Computed values

When Fe<sub>2</sub>Sb<sub>3</sub> [No. 167] is calculated with PET-OMat-S (machine-learned potential), the lowest optical phonon frequency at Γ (imaginary shown as negative) is 74.01 cm-1.
We ran DFT (PBEsol) on Ni5In3Sn2 [Cmcm] and found that its lowest optical phonon frequency at Γ (imaginary shown as negative) is 51.16 cm-1.
When AuCuPt<sub>2</sub> [No. 166] is calculated with EAM (force field), the lowest optical phonon frequency at Γ (imaginary shown as negative) is 43.88 cm-1.
We ran PET-MAD-S 1.6 (machine-learned potential) on NTi<sub>3</sub>Zn<sub>2</sub> [No. 213] and found that its lowest optical phonon frequency at Γ (imaginary shown as negative) is 120.1 cm-1.
We ran DFT (PBEsol) on Ca<sub>2</sub>Pd<sub>3</sub>Sb<sub>2</sub> [No. 12] and found that its lowest optical phonon frequency at Γ (imaginary shown as negative) is 63.54 cm-1.
We ran DFT (PBEsol) on HfNb2TiO8 [Cmm2] and found that its lowest optical phonon frequency at Γ (imaginary shown as negative) is 76.46 cm-1.
When OSc<sub>3</sub>Sn [No. 127] is calculated with DFT (PBEsol), the lowest optical phonon frequency at Γ (imaginary shown as negative) is 81.42 cm-1.
When Br<sub>6</sub>GeRbSc [No. 149] is calculated with PET-MAD-S 1.6+D3(BJ) (machine-learned potential), the lowest optical phonon frequency at Γ (imaginary shown as negative) is 17.70 cm-1.
We ran DFT (PBEsol) on Ge<sub>3</sub>Sc [No. 63] and found that its lowest optical phonon frequency at Γ (imaginary shown as negative) is 64.14 cm-1.
We ran PET-OMAD-S (machine-learned potential) on La<sub>5</sub>SSe<sub>4</sub> [No. 139] and found that its lowest optical phonon frequency at Γ (imaginary shown as negative) is 19.18 cm-1.
We ran MACE-MPA-0 (machine-learned potential) on RuV<sub>8</sub> [No. 139] and found that its lowest optical phonon frequency at Γ (imaginary shown as negative) is 151.6 cm-1.
We ran DFT (PBEsol) on O<sub>6</sub>PbRa<sub>2</sub>Te [No. 225] and found that its lowest optical phonon frequency at Γ (imaginary shown as negative) is -81.66 cm-1.
We ran MACE-MPA-0 (machine-learned potential) on Fe<sub>2</sub>GeHf [No. 225] and found that its lowest optical phonon frequency at Γ (imaginary shown as negative) is 185.1 cm-1.
When NbZn<sub>5</sub>Zr<sub>4</sub> [No. 123] is calculated with DFT (PBEsol), the lowest optical phonon frequency at Γ (imaginary shown as negative) is 65.70 cm-1.
We ran DFT (PBEsol) on Ta4NbIr5 [P4/mmm] and found that its lowest optical phonon frequency at Γ (imaginary shown as negative) is 46.30 cm-1.
When InMgSr<sub>3</sub> [No. 63] is calculated with DFT (PBEsol), the lowest optical phonon frequency at Γ (imaginary shown as negative) is 33.48 cm-1.
We ran DFT (PBEsol) on GaIn<sub>6</sub>Sn<sub>2</sub> [No. 12] and found that its lowest optical phonon frequency at Γ (imaginary shown as negative) is 23.23 cm-1.
We ran SevenNet-0 (machine-learned potential) on In<sub>3</sub>Ni [No. 136] and found that its lowest optical phonon frequency at Γ (imaginary shown as negative) is 15.75 cm-1.
We ran DFT (PBEsol) on CoNi<sub>2</sub>Pd [No. 119] and found that its lowest optical phonon frequency at Γ (imaginary shown as negative) is 166.2 cm-1.
When Ga<sub>2</sub>GeTe [No. 122] is calculated with PET-MAD-S 1.6 (machine-learned potential), the lowest optical phonon frequency at Γ (imaginary shown as negative) is 63.89 cm-1.
When GaHf<sub>4</sub>N<sub>2</sub>Sn [No. 187] is calculated with PET-OMAD-S (machine-learned potential), the lowest optical phonon frequency at Γ (imaginary shown as negative) is 51.62 cm-1.
When SrPtZn [P63/mmc] is calculated with AM05, the lowest optical phonon frequency at Γ (imaginary shown as negative) is 62.49 cm-1.
We ran PET-OMAD-S (machine-learned potential) on C<sub>3</sub>Nb<sub>2</sub>Ta<sub>2</sub> [No. 166] and found that its lowest optical phonon frequency at Γ (imaginary shown as negative) is 58.48 cm-1.
We ran PET-MAD-S 1.6 (machine-learned potential) on Cs<sub>3</sub>FH<sub>2</sub> [No. 139] and found that its lowest optical phonon frequency at Γ (imaginary shown as negative) is 28.50 cm-1.
When Rh3Cu [R-3m] is calculated with DFT (PBEsol), the lowest optical phonon frequency at Γ (imaginary shown as negative) is 90.09 cm-1.
When FeNi2 [Cmcm] is calculated with DFT (PBEsol), the lowest optical phonon frequency at Γ (imaginary shown as negative) is 186.7 cm-1.
When HfMo2N3 [P6322] is calculated with PET-OMat-S (machine-learned potential), the lowest optical phonon frequency at Γ (imaginary shown as negative) is 126.1 cm-1.
We ran PET-MAD-S 1.6 (machine-learned potential) on Ca<sub>2</sub>Ga<sub>6</sub>La [No. 191] and found that its lowest optical phonon frequency at Γ (imaginary shown as negative) is -29.64 cm-1.
When NTiZr<sub>2</sub> [No. 194] is calculated with PET-OMat-S (machine-learned potential), the lowest optical phonon frequency at Γ (imaginary shown as negative) is 44.96 cm-1.
We ran DFT (PBEsol) on AlPb<sub>2</sub>Zr<sub>5</sub> [No. 140] and found that its lowest optical phonon frequency at Γ (imaginary shown as negative) is 57.25 cm-1.
When LaNRh<sub>2</sub>Si<sub>2</sub> [No. 139] is calculated with DFT (PBEsol), the lowest optical phonon frequency at Γ (imaginary shown as negative) is 106.3 cm-1.
We ran PET-MAD-S 1.6 (machine-learned potential) on InY<sub>8</sub>Zn<sub>2</sub> [No. 12] and found that its lowest optical phonon frequency at Γ (imaginary shown as negative) is 55.65 cm-1.